r2SCAN gives an In atom (bonded to 6 O; 3.62 Å from the defect) (the higher in shift of 2 such) at interstitial H (charge -1; as H on metal; nearest metals Ga at 1.7 Å, In at 1.9 Å, In at 2.3 Å, Zn at 3.2 Å and Ga at 3.5 Å) in amorphous mixed oxide of indium, gallium and zinc in the atomic proportions 3:1:2 (remark: not checked against measurements; a learned potential made the glass; usually not the lowest form at this charge; without the cell's charged background, about 0.2 eV higher per unit of positive charge; with the core hole its sign may differ) an initial-state In 1s binding-energy shift (relative to its element's mean in the defect-free film) of 0.05 eV and an initial-state In 1s binding-energy shift (relative to the same atom without the defect) of -0.17 eV.

r2SCAN+rVV10//rev-vdW-DF2 predicts that atomic C adsorbed on Ir(111) precovered with 7.8 CO per nm² (1.03 nm² cell) (remark: the same calculation in rev-vdW-DF2 missed its lab check on clean surfaces) has a formation energy (against CH4(g) and H2(g)) of 1.88 eV and a change in adsorption energy from the clean surface (positive if weaker) of 0.47 eV.

PBEsol predicts that the band of the rock of CH3 bonded to N (the 2nd highest in wavenumber of 4 such; one mode per cell) at the reacting site after the step N-H* + Hf(NMe2)4 → N-Hf(NMe2)3* + HNMe2 on Si3N4 (amorphous, surface NH2: 4.3 nm⁻², surface NH: 4.3 nm⁻²) (supercell cross-section 1.2 nm²) (remark: not checked against measurements; one small patch, and a learned potential made the glass; the product may have lower forms) has an infrared intensity (per cell, field normal to the surface) of 1.8 km/mol.

HSE06 on r2SCAN geometries gives an O atom (bonded to 2 Ga and 1 Zn; 3.42 Å from the defect) at an O vacancy (charge +2; the missing O was bonded to 1 In, 2 Ga and 1 Zn; nearest metals Ga at 1.9 Å, Zn at 2.2 Å, In at 2.3 Å, Ga at 2.4 Å and Ga at 3.5 Å) in amorphous mixed oxide of indium, gallium and zinc in the atomic proportions 1:4:1 (remark: such values missed their lab check; a learned potential made the glass; includes a lasting rearrangement of the glass) a quadrupole coupling C_Q of ¹⁷O of 3.98 MHz.

DD-PBE0 on HSE06 geometries predicts that As on Ga's site next to a vacancy of Ga in zinc-blende GaAs (F-43m) (charge -2, spin 1/2, about Cs symmetry, nucleus: As with 4 As at 2.50 to 2.58 Å, part of the defect, 2.58 Å from the atom with the most spin) has a quadrupole coupling eQVzz/h of ⁷⁵As of -55.7 MHz and a net spin on the atom (in its Voronoi cell) of 0.082 electrons.

ωB97M-V/SMD//B3LYP-D4 predicts that the SiGe cluster model Si(GeH3)2(OH)-GeH3 at the intermediate stage of aqueous H3O⁺ acid hydrolysis of its Si-Ge bond (3 further explicit waters, etchant at 1 mol/L, direct path with no adduct; at this point: with the bond broken and a new group on the center) has an intrinsic atomic orbital charge on the central Si of 1.07 e and an intrinsic atomic orbital charge on the leaving Ge of -0.33 e.

r2SCAN+rVV10 on rescaled rev-vdW-DF2 geometries gives F absorbed interstitially beneath the Si-terminated (021) surface of C49 TiSi2 (axes a < c < b, 1.2 F atoms/nm², most stable site up to 2.37 Å deep) (remark: the same calculation in rev-vdW-DF2 missed its lab check on pure metals; the real surface would probably be partly covered by its own adatoms; a host atom moved far off its site; metastable, as a structure with a displaced host atom lies lower) an absorption energy (F taken from gaseous HF minus ½ H2, negative if exothermic) of 1.66 eV and an energy relative to F on the surface of 3.07 eV.

r2SCAN+rVV10 gives polar Pca2₁ ZrO2 containing In on 6.25% of cation sites together with compensating O-site vacancies on 1.56% of O sites ((001) film under -2% biaxial strain, one quasirandom Zr30In2O63 supercell, lowest of the unconstrained polarization-reversal paths found, 32 f.u. reversed) a volume per cation site (at the transition state) of 33.12 Å³ and a computed band gap (at the transition state) of 3.98 eV.

ωB97M(2) with measured sublimation enthalpies and rev-vdW-DF2's formation energy of the solid predicts that the reaction Cu(hfac)(cod)(g) + 3 Al(CH3)3(g) → CuAl2(s) + Al(hfac)(CH3)2(g) + cod(g) + 7/3 CH3CCH(g) + 35/6 H2(g) (cod: 1,5-cyclooctadiene, hfac: hexafluoroacetylacetonate) (remark: the same calculation in ωB97M-V missed its lab check) has a reaction enthalpy at 298 K of 4.13 eV.

r2SCAN ΔSCF on r2SCAN+rVV10 geometries predicts that a C atom (in C6H14NSi; bonded to H, N and 2 C; one of 2 alike) of reacted SiH3(NiPr2) (split into C6H14NSi (on Pd) and 3 × H (on Pd)) on bare Pd(111) (coverage 0.95 per nm²) (remark: its lab check passed, but had no case like this; other products may be lower; the hole is probably overscreened in this small cell; a charge-transfer final state, so the main line may lie higher) has a core-level C 1s binding energy (from the Fermi level, calibrated to one measured line) of 285.83 eV.

rev-vdW-DF2 gives CH2NCH adsorbed on Pt(111) a net Bader charge on the adsorbate of -0.02 e, a work function change on adsorption (one adsorbate per 1.29 nm²) of -0.93 eV and a highest harmonic wavenumber of the adsorbate of 3144 cm-1.

ωB97X-D3(BJ) gives the encounter complex in the gas-phase protolytic reaction of TaClF4 with HCl yielding TaCl2F3 and HF (multiplicity: singlet) an entropy at 298 K and 1 bar relative to the separated reactants of -124.6 J/(mol K) and a total Hirshfeld charge on the first reactant's atoms of -0.22 e.